Calculations on cleavage along a (100) plane doped with Ru at Mo sites in Mo (Im-3m) (Ru areal density 2.52 nm⁻², i.e. 1 per 4 in-plane primitive cells, uncharged cell, interlayer spacing 1.58 Å at the cut) with RPBE on rescaled r²SCAN geometries (remark: not checked against measurements; may be of another magnetic state) yield a change in unrelaxed cleavage energy per Ru atom with respect to the pristine crystal of -1.18 eV, a maximum traction under rigid separation (estimated at the r2SCAN peak-traction opening) of 34.9 GPa and a relative change in cohesive strength vs. the pure crystal (estimated at the r2SCAN peak-stress separation) of -6.0 %.